Calculated properties

| crystal | space group | case | method | a_iso(¹⁷O) [MHz] | A_dip(¹⁷O) (A∥ = A_iso + 2A_dip) [MHz] | ¹⁷O quadrupolar coupling constant C_Q [MHz] | spin density integrated over the atom's Voronoi cell [electrons] |
|---|---|---|---|---|---|---|---|
| monoclinic hafnium(IV) oxide | - | hafnium-site osmium, charge 0, spin 1, about C1 symmetry, nucleus: O with 1 Os at 2.09 Å and 3 Hf at 2.16 to 2.29 Å, 2.09 Å from the atom with the most spin | DD-PBE0 on HSE06 geometries | -6.11 | 2.77 | -2.83 | 0.062 |
| alpha-aluminum(III) oxide | R-3c, rhombohedral | defect pair of aluminum-site carbon and aluminum-site calcium, charge -1, spin 1/2, about C1 symmetry, nucleus: O with 1 C at 1.35 Å and 2 Al at 1.89 to 2.08 Å, 1.35 Å from the atom with the most spin | PBEsol on HSE06 geometries | -35.9 | -12.2 | -7.71 | 0.069 |